Computed values

compound; system; method; remark; additional specific resistance due to the solute [fΩ m²]; specific resistance (resistance × area) [fΩ m²]; mean electron reflection probability [%]; Landauer conductance per unit area [×10¹⁵ S/m²]
Ag at the (20-21)[1-210] symmetric tilt grain boundary in hcp Ru; solute in place of Ru, solute density per area 1.39 nm⁻²; r2SCAN + Landauer transport; "this method missed its lab check on pure metals' clean boundaries; may not be converged"; 0.065; 0.532; 44.4; 0.8350
Cu on the Ni site at the (111) twin boundary in MnP-type NiSi; solute coverage 2.63 atoms/nm²; PBEsol + Landauer transport; "the same calculation in r2SCAN missed its lab check on pure metals' clean boundaries; may not be converged"; -0.090; 1.38; 46.2; 0.3339
Al-decorated Σ9 (114)[1-10] symmetric tilt grain boundary in bcc W; solute in place of W, solute density per area 2.35 nm⁻²; PBEsol + Landauer transport; "the same calculation in r2SCAN missed its lab check on pure metals' clean boundaries; the functionals differ widely on the added resistance; may not be converged"; 0.080; 1.31; 55.4; 0.4244
Ti at the Σ19 (331) symmetric tilt grain boundary about [1-10] in fcc Al; solute in place of Al, solute density per area 1.15 nm⁻²; PBEsol + Landauer transport; "the same calculation in r2SCAN missed its lab check on pure metals' clean boundaries; may not be converged"; 0.090; 0.428; 38.4; 0.8967
Ag impurity at the bcc Mo Σ5 (310)[001] symmetric tilt GB; solute in place of Mo, solute density per area 6.37 nm⁻²; r2SCAN + Landauer transport; "this method missed its lab check on pure metals' clean boundaries; may not be converged"; 0.797; 1.46; 64.3; 0.4388
Mo at the Σ11 (113)[1-10] symmetric tilt grain boundary in fcc Rh; substituting for Rh, 8.35 solute atoms per nm²; PBEsol + Landauer transport; "the same calculation in r2SCAN missed its lab check on pure metals' clean boundaries; the solute hardly binds there; the solute's site lies off the boundary plane; may not be converged"; 0.288; 0.489; 53.4; 1.092
Mg at the Σ19 (331) symmetric tilt grain boundary about [1-10] in fcc Cu; solute in place of Cu, solute density per area 0.9 nm⁻²; PBEsol + Landauer transport; "the same calculation in r2SCAN missed its lab check on pure metals' clean boundaries; may not be converged"; -0.002; 0.249; 22.4; 0.8981
NiAl (CsCl structure) Σ3 (111)[1-10] STGB containing Ta substituted for Al; solute coverage 3.52 atoms/nm²; r2SCAN + Landauer transport; "this method missed its lab check on pure metals' clean boundaries; may not be converged"; 0.846; 1.55; 62.5; 0.4045
Ta substituting for Ti at the (113) twin boundary in C54 TiSi2; 2.79 solute atoms per nm², with a the shortest axis and c the longest; PBEsol + Landauer transport; "the same calculation in r2SCAN missed its lab check on pure metals' clean boundaries; the solute hardly binds there; the solute's site lies off the boundary plane; may not be converged"; 0.25; 1.91; 53.4; 0.2797
O impurity in the coherent twin boundary (Σ3 [1-10](111) symmetric tilt) of FCC Ir; solute in place of Ir, solute density per area 1.3 nm⁻²; r2SCAN + Landauer transport; "this method missed its lab check on pure metals' clean boundaries; may not be converged"; 0.12; 0.218; 29.2; 1.339
Si substituting for Cu at the Σ5 (310)[001] symmetric tilt grain boundary in θ-CuAl2; solute coverage 1.1 atoms/nm²; r2SCAN + Landauer transport; "this method missed its lab check on pure metals' clean boundaries; may include another fault beside the boundary; the solute hardly binds there; the solute's site lies off the boundary plane; may not be converged"; 0.067; 0.570; 34.5; 0.6064